Sc$_5$In$_3$ (P6$_3$/mcm) by r2SCAN => absorption of a small sphere in water (400 to 700 nm) 24 μm²/μm³, absorption of a small sphere in water (700 to 1350 nm) 5.5 μm²/μm³
ZnTi$_2$Se$_4$ (Fd$\bar{3}$m) by r2SCAN => absorption of a small sphere in water (400 to 700 nm) 8.8 μm²/μm³, absorption of a small sphere in water (700 to 1350 nm) 4.9 μm²/μm³
La4Pd12Cu (Im-3m) by r2SCAN => absorption of a small sphere in water (400 to 700 nm) 9.8 μm²/μm³, absorption of a small sphere in water (700 to 1350 nm) 4.7 μm²/μm³
Tl$_6$PoO$_{12}$ (R$\bar{3}$) by r2SCAN => absorption of a small sphere in water (400 to 700 nm) 8.2 μm²/μm³, absorption of a small sphere in water (700 to 1350 nm) 2.7 μm²/μm³
IrAl$_6$Si$_2$ (P$\bar{6}$2m) by r2SCAN => absorption of a small sphere in water (400 to 700 nm) 6.8 μm²/μm³, absorption of a small sphere in water (700 to 1350 nm) 3.8 μm²/μm³
YPtCu$_4$ (F$\bar{4}$3m) by r2SCAN => absorption of a small sphere in water (400 to 700 nm) 17 μm²/μm³, absorption of a small sphere in water (700 to 1350 nm) 7.4 μm²/μm³
TiPd$_4$Pt (C2/m) by r2SCAN => absorption of a small sphere in water (400 to 700 nm) 9.5 μm²/μm³, absorption of a small sphere in water (700 to 1350 nm) 3.5 μm²/μm³
V$_4$WRu (Cmmm) by r2SCAN => absorption of a small sphere in water (400 to 700 nm) 8.9 μm²/μm³, absorption of a small sphere in water (700 to 1350 nm) 3.5 μm²/μm³
ZrGe2 (Cmcm) by r2SCAN => absorption of a small sphere in water (400 to 700 nm) 10 μm²/μm³, absorption of a small sphere in water (700 to 1350 nm) 3.6 μm²/μm³
La2Ni3PdSi4 (P-4m2) by r2SCAN => absorption of a small sphere in water (400 to 700 nm) 19 μm²/μm³, absorption of a small sphere in water (700 to 1350 nm) 7.6 μm²/μm³
TaNb$_2$B$_6$ (P6/mmm) by r2SCAN => absorption of a small sphere in water (400 to 700 nm) 20 μm²/μm³, absorption of a small sphere in water (700 to 1350 nm) 2.7 μm²/μm³
Sr$_2$Pt$_2$Cd (Immm) by r2SCAN => absorption of a small sphere in water (400 to 700 nm) 21 μm²/μm³, absorption of a small sphere in water (700 to 1350 nm) 10 μm²/μm³
RhPdSn6 (C2/m) by r2SCAN => absorption of a small sphere in water (400 to 700 nm) 14 μm²/μm³, absorption of a small sphere in water (700 to 1350 nm) 3.2 μm²/μm³
ordered SrMg$_{0.75}$Zn$_{0.25}$ (P4/mmm) by r2SCAN => absorption of a small sphere in water (400 to 700 nm) 36 μm²/μm³, absorption of a small sphere in water (700 to 1350 nm) 9.1 μm²/μm³
CaLa$_2$PtAl$_3$Ge$_2$ (Amm2) by r2SCAN => absorption of a small sphere in water (400 to 700 nm) 12 μm²/μm³, absorption of a small sphere in water (700 to 1350 nm) 3.2 μm²/μm³
Ba$_3$In$_2$Ge$_3$ (Cmcm) by r2SCAN => absorption of a small sphere in water (400 to 700 nm) 11 μm²/μm³, absorption of a small sphere in water (700 to 1350 nm) 3.5 μm²/μm³